Computed values

* BaF2 in Fm-3m, fluorite-type structure, in tension along [110], other stresses relaxed: r2SCAN meta-GGA (remark: past the first instability in r2SCAN) length of the most stretched Ba–F bond at 32.5% tensile strain 3.248 angstrom